First-principles data

the reaction HCOOH* → HCOO* + H* on Mo(321) precovered with 2.4 (Cp) per nm², 1.67 nm² cell by rev-vdW-DF2 (remark: the layer has a lower arrangement that the search missed) -> O-H bond length in the transition state (breaking bond) 1.26 Å, ν<sub>imag</sub> of the transition state (magnitude, slab frozen) 1293 cm⁻¹, net charge on the adsorbate at the saddle point (Bader partitioning) -1.32 e, ZPE(TS) − ZPE(reactant state) -0.17 eV